Task: estimate the HSE06 on r2SCAN geometries result for interstitial Mo at the 30° Shockley partial in Si (Fd-3m) (Burgers vector 1/6⟨112⟩, line along ⟨110⟩, glide plane (111), core structure: glide set, with its core atoms paired along the line, one defect per 15.4 Å of line) (remark: the same calculation in r2SCAN missed its lab check).
Answer: binding energy to the dislocation (positive = attractive) at a Fermi level 0.16 eV above the VBM 0.18 eV and binding energy to the dislocation (positive = attractive) at a Fermi level 1.11 eV above the VBM 0.08 eV